Computed values

With v2-sregTM, we obtain for Al₅P₄Sb (I4̄, No. 82) (remark: doubtful) a conduction-band effective mass of 0.33 m0.